[WC] HfWAl [P-6m2, no. 187]: density of states at the Fermi level = 0.407 states/eV per atom, mean Fermi velocity = 6.199 10⁵ m/s
[DFT (PBEsol)] K2YCuI6 [Fm-3m, no. 225]: volume = 38 Å³ per atom
[DFT (PBE)] CrNbO4 [Cmmm, no. 65]: volume = 11 Å³ per atom
[r2SCAN+rVV10] GeSb2S4 [R3m], +1% uniaxial strain along [0001], other dimensions held (remark: doubtful: the gap is so narrow that the bands may be inverted): mean electron mass = 0.26 electron masses